With r2SCAN+rVV10, we obtain for CoSi2(111) with Si–Co–Si trilayer termination and 16.4 S atoms nm⁻² adsorbed on the initially clean surface (1.10 nm² supercell) (remark: a rebuilt layer, which a real surface needn't reach) a pre-modification mean Bader charge of surface Si that becomes bonded to 1 added S of 0.53 e, a final-state mean Bader charge of surface silicon bonded to 1 added S of 0.89 e, a mean Si–Co back-bond length before modification, for back bonds that stay intact, surface Si bonded to 1 of the added S of 2.293 Å and a ⟨d(Si–Co)⟩ of the intact back bonds after modification for surface Si bonded to 1 of the added S atoms of 2.290 Å.
With LAK on r2SCAN geometries, we obtain for a Ga atom (bonded to 4 O; 2.71 Å from the defect) at interstitial H (charge -1; as H on metal; nearest metals Ga at 1.6 Å, In at 2.6 Å, Ga at 2.7 Å, Zn at 2.7 Å and Ga at 2.8 Å) in a-InGaZnO (In:Ga:Zn = 2:1:1) (remark: such values missed their lab check; a learned potential made the glass; usually not the lowest form at this charge) a NQCC C_Q for Ga-71 of 23.4 MHz.
With PBE0-D3(BJ)//ωB97X-D3(BJ), we obtain for gaseous TiCl3(NMe2) (name: trichloro(dimethylamido)titanium) (remark: not checked against measurements; the ion is at best metastable) an IP_ad of 8.59 eV.
Calculations on an O atom (bonded to Si and Ti of the surface) of reacted SOCl2 (split into S (on Si and Ti), O (on Si and Ti) and 2 × Cl (on Ti)) on clean C54 TiSi2(001) surface (areal coverage of 0.64 per square nanometer) with r2SCAN+rVV10 (remark: the thin slab distorts; the surface is metastable, as it has a lower form; other products may be lower) yield an O–Si bond length to the surface of 1.66 Å, an O–Ti bond length to the surface of 1.88 Å and a height h above the top non-H atom of the adsorbate-free slab of 1.2 Å.
Calculations on a Ga atom (bonded to 5 O; 3.55 Å from the defect) at an O vacancy holding one H (charge +1; as H on metal; the missing O was bonded to 2 Ga and 2 Zn; nearest metals Zn at 1.9 Å, Ga at 1.9 Å, Zn at 2.4 Å, Ga at 2.4 Å and Zn at 3.4 Å) in a-GaZnO (Ga:Zn = 2:1) with DFT (r2SCAN) (remark: such values missed their lab check; a learned potential made the glass; the sign means little, as η is near 1) yield a NQCC C_Q for Ga-71 of -9.4 MHz and a ηQ of 0.94.
Calculations on an O atom (bonded to 3 In and 1 Ga at 1.94 to 2.22 Å) in a-InGaZnO (In:Ga:Zn = 3:2:1) (defect-free, melt-quenched sample 5) with DFT (r2SCAN) (remark: such values missed their lab check; a learned potential made the glass) yield an oxygen-17 quadrupolar coupling C_Q of 2.70 MHz and a ηQ of 0.50.
Calculations on a defect pair of a carbon-for-aluminum substitution and an yttrium-for-aluminum substitution in sapphire (Al2O3) (charge -1, C1 symmetry, further mode above the host's phonon bands: the highest of 2, largest on an O with 2 Al and 1 Y as neighbours) with DFT (r2SCAN) (remark: the structure may be metastable in r2SCAN) yield a harmonic vibrational frequency of 938 cm-1.
Calculations on an Bi atom occupying an Ti site in amorphous TiSi (average over sites) with RPBE on r2SCAN geometries (remark: not checked against measurements; a learned potential made the glass; some hops end in hardly any well; only 2 sites gave a value; sites were chosen for an easy hop of the host's atom) yield an Em (hop into adjacent Ti vacancy) of 0.27 eV.